{"formula": "RaCdSbF", "sg": "P4/nmm", "case": "neutral F vacancy, 32-atom cell", "xc": "r2SCAN+D3(BJ)-ATM", "remark": "doubtful", "total spin magnetic moment of the cell [Bohr magnetons]": 0.500, "largest atomic spin magnetic moment [Bohr magnetons]": 0.012}
{"formula": "Ca2Al3GaB4O14", "sg": "R3", "xc": "DFT-PBEsol", "ΔEf [eV atom⁻¹]": -2.79}
{"formula": "Sc2ZrO (scandium zirconium oxide)", "sg": "No. 65", "xc": "MVS", "calculated bandgap energy [eV]": 0.00}
{"formula": "Cs2PaF7 (cesium protactinium fluoride)", "sg": "No. 15", "case": "(001) slab, 13.9-Å-thick slab", "xc": "DFT-r2SCAN", "surface energy σ [J/m²]": 0.20}